Calculated properties

## lanthanum oxide (La2O3) [P6/mmm], started as P-62m
RPBE+D3 results
remark: doubtful: it includes the strain energy of another functional's geometry
relative total energy (P-3m1 phase taken as zero): 254.2 meV atom⁻¹

## bismuth monotelluride (BiTe) [F-43m]
GGA-PBE results
remark: doubtful: it includes the strain energy of another functional's geometry
relative total energy (P-3m1 phase taken as zero): 366.9 meV atom⁻¹

## SnSi2 [Fm-3m]
GFN1-xTB (tight binding) results
relative total energy (P-3m1 phase taken as zero): 719.4 meV atom⁻¹

## LiSbS2 [P4/mmm]
PET-MAD-S 1.6+D3(BJ) (machine-learned potential) results
relative total energy (P-3m1 phase taken as zero): 2.60 meV atom⁻¹